When tetragonal Ru(CO)6(BF4)2 (space group I4/m, #87) is calculated with r2SCAN+rVV10, the average atomic basin volume of ruthenium from Bader analysis is 12.0 Å^3, the average atomic basin volume of boron from Bader analysis is 1.0 Å^3, the average atomic basin volume of carbon from Bader analysis is 7.9 Å^3, the average atomic basin volume of oxygen from Bader analysis is 17.7 Å^3 and the average atomic basin volume of fluorine from Bader analysis is 14.9 Å^3.
When hexagonal triberyllium dinitride is calculated with r2SCAN, the average atomic basin volume of beryllium from Bader analysis is 1.4 Å^3 and the average atomic basin volume of nitrogen from Bader analysis is 14.8 Å^3.
We ran r2SCAN on triclinic Co5Ni4Pt (space group P1, #1) and found that its average atomic basin volume of cobalt from Bader analysis is 10.5 Å^3, its average atomic basin volume of nickel from Bader analysis is 10.7 Å^3 and its average atomic basin volume of platinum from Bader analysis is 16.6 Å^3.
When tetragonal ZrNiIr2 (space group P4/mmm, #123) is calculated with r2SCAN, the average atomic basin volume of zirconium from Bader analysis is 11.2 Å^3, the average atomic basin volume of nickel from Bader analysis is 11.6 Å^3 and the average atomic basin volume of iridium from Bader analysis is 18.1 Å^3.